Computed values

ordered Ge0.75Si0.25O2 (C2/m, no. 12), start: r²SCAN by GW (G₀W₀@r²SCAN) -> theoretical band gap Eg 5.3 eV
ZrNiP (P63/mmc) by r²SCAN -> theoretical band gap Eg 0.0 eV
IrPd2Zn3 (Cmmm, no. 65) by BEEF-vdW -> theoretical band gap Eg 0.0 eV
Tl3PO4 (P6_3, no. 173) by r²SCAN+rVV10 -> theoretical band gap Eg 2.8 eV